First-principles data

formula; system; method; remark; ε∞ (mean)
monoclinic (P21/c) Hf0.5Zr0.5O2 with Al on 6.25% of the cation sites and P on 6.25% of the cation sites; stress-free, one quasi-random Hf14Zr14Al2P2O64 cell; HSE06; "not checked against measurements; a more distorted form of the stress-free monoclinic phase is lower"; 4.18
tetragonal (P42/nmc) HfO2 with Ba on 6.25% of the cation sites and compensating vacancies on 3.12% of the O sites; clamped to the polar phase's (111) plane at +2% biaxial strain, in its own lowest orientation, one quasi-random Hf30Ba2O62 cell; r2SCAN+rVV10; "not checked against measurements; the tetragonal cell is distorted, and is tetragonal only on average"; 4.63
C-doped monoclinic Hf0.5Zr0.5O2 (P21/c) with C on 3.12% of anion sites and charge-compensating vacancies on 3.12% of O sites; stress-free, Hf16Zr16C2O60 SQS supercell, one configuration; HSE06; not checked against measurements; 4.59
Hf0.5Zr0.5O2 in the tetragonal P42/nmc structure with Ho replacing 18.8% of the cations, charge-balanced by vacancies on 4.69% of the O sites; stress-free, Hf13Zr13Ho6O61 SQS supercell, one configuration; LDA; "not checked against measurements; the tetragonal cell is distorted, and is tetragonal only on average; nearer to cubic than to tetragonal"; 5.17